First-principles data

We ran ωB97M-V with measured sublimation enthalpies on the reaction Ru(C6H6)(chd)(g) → Ru(s) + chd(g) + C6H6(g) (chd: 1,3-cyclohexadiene) (remark: this method missed its lab check) and found that its ΔrH(298 K) is -1.21 eV.
We ran ωB97M(2) with measured sublimation enthalpies on the reaction Mo(PF3)6(g) + 9 N2H4(g) → Mo(s) + 9 N2(g) + 6 PH3(g) + 18 HF(g) (remark: the same calculation in ωB97M-V missed its lab check) and found that its ΔrH(298 K) is 3.06 eV.
When the reaction Rh(CH2CHCHCH2)Cp(g) + 9/2 N2H4(g) → Rh(s) + 9 HCN(g) + 10 H2(g) is calculated with CCSD(T) with measured sublimation enthalpies, the ΔrH(298 K) is 5.11 eV.
When the reaction IrCp(CO)2(g) + 5/8 N2H4(g) → Ir(s) + 3/4 CpH(g) + 5/4 HCN(g) + 2 CO(g) + 7/8 H2(g) is calculated with ωB97M(2) with measured sublimation enthalpies (remark: the same calculation in ωB97M-V missed its lab check), the ΔrH(298 K) is 2.35 eV.